Task: estimate the DFT (r2SCAN) result for tetragonal In15Mg4Ca (P4/mmm).
Answer: states at the Fermi level per eV per atom of its element (Ca 3d) 0.40, states at the Fermi level per eV per atom of its element (In 5s) 0.12 and states at the Fermi level per eV per atom of its element (In 5p) 0.33

Q: What does DFT (r2SCAN) give for monoclinic Zn3Ag4Mg2 (C2/m)?
A: The states at the Fermi level per eV per atom of its element (Ag 4d) is 0.028 and the states at the Fermi level per eV per atom of its element (Zn 3d) is 0.004.

Q: What does DFT (r2SCAN) give for Sr2Cu4InGe3 (P-4m2)?
A: The states at the Fermi level per eV per atom of its element (Sr 4d) is 0.42, the states at the Fermi level per eV per atom of its element (Cu 3d) is 0.15, the states at the Fermi level per eV per atom of its element (In 5s) is 0.080, the states at the Fermi level per eV per atom of its element (In 5p) is 0.42, the states at the Fermi level per eV per atom of its element (Ge 4s) is 0.046 and the states at the Fermi level per eV per atom of its element (Ge 4p) is 0.57.

Task: estimate the DFT (r2SCAN) result for monoclinic Zn2Pd8Hf (C2/m).
Answer: states at the Fermi level per eV per atom of its element (Hf 5d) 0.76, states at the Fermi level per eV per atom of its element (Pd 4d) 0.33 and states at the Fermi level per eV per atom of its element (Zn 3d) 0.010

Q: What does DFT (r2SCAN) give for rhombohedral Al3GaMg2 (R-3m)?
A: The states at the Fermi level per eV per atom of its element (Ga 4s) is 0.063, the states at the Fermi level per eV per atom of its element (Ga 4p) is 0.28 and the states at the Fermi level per eV per atom of its element (Al 3p) is 0.27.

Task: estimate the DFT (r2SCAN) result for monoclinic ZnPdLa2 (P2_1/m).
Answer: states at the Fermi level per eV per atom of its element (La 5d) 1.12, states at the Fermi level per eV per atom of its element (La 4f) 0.11, states at the Fermi level per eV per atom of its element (Pd 4d) 0.14 and states at the Fermi level per eV per atom of its element (Zn 3d) 0.010

Q: What does DFT (r2SCAN) give for PuPb2 (I41/amd)?
A: The states at the Fermi level per eV per atom of its element (Pu 6d) is 0.35, the states at the Fermi level per eV per atom of its element (Pu 5f) is 1.96, the states at the Fermi level per eV per atom of its element (Pb 6s) is 0.041 and the states at the Fermi level per eV per atom of its element (Pb 6p) is 0.29.

Q: What does DFT (r2SCAN) give for Ta2MnB2 (P4/mbm)?
A: The states at the Fermi level per eV per atom of its element (Ta 5d) is 0.41, the states at the Fermi level per eV per atom of its element (Mn 3d) is 0.92 and the states at the Fermi level per eV per atom of its element (B 2p) is 0.089.